DFT results

initially bare Al(111), after adsorbing 1.2 N per nm², 0.83 nm² cell; r²SCAN+rVV10 (remark: a rebuilt layer, which a real surface needn't reach; from a provisional projection); ⟨ICOHP⟩ of N–Al bonds, added N bound to 4 Al: -5.14 eV; ICOBI_avg (N–Al) for added N with 4 N–Al bonds: 0.57